First-principles data

formula; symmetry; method; BTE-calculated κ_latt in the direction of easiest heat flow at 300 K (DFT-HSE06) [W/(m·K)]
icosahedral boron arsenide (B6As); -; HSE06; 163.52
tetragonal silver copper indium sulfide (AgCuIn2S4); I-4; HSE06; 3.29